crystal & space group & case & method & result \\
\hline
orthorhombic Co$_{3}$NiSi$_{8}$ & No. 65 & (001) biaxial strain, ε = -1.5% & DFT-PBEsol & calculated electronic band gap 0.00 eV \\
InGa2AlO6 & Cm & -3% uniaxial strain along [100] & DFT (LDA) & electron band mass 0.24 m_e \\